Formula, Space group, Method, Result
orthorhombic perovskite yttrium indate, -, r2SCAN, stiffness coefficient c11 330 GPa; stiffness coefficient c12 135 GPa; stiffness coefficient c13 129 GPa; stiffness coefficient c22 181 GPa; stiffness coefficient c23 118 GPa; stiffness coefficient c33 267 GPa
C8H9ClO2, Pnma, HSE06, calculated electronic band gap 4.6 eV